Calculated properties

Y5Mg24 in I-43m, (100) surface, ending in half a plane of Mg over Y and, on the other side, ending in half a plane of Mg over 4 Mg by r²SCAN -> mean surface energy 0.91 J/m², mean tensile surface stress averaged over directions 0.4 N/m
Sr2ScSbO6 in P21/c, N on O's site, site 4e at 0.31 0.23 0.03 by DD-RSH-CAM -> transition level above valence band (+1/0) 2.56 eV, transition level below conduction band (+1/0) 4.77 eV, transition level above valence band (0/-1) 3.44 eV, transition level below conduction band (0/-1) 3.90 eV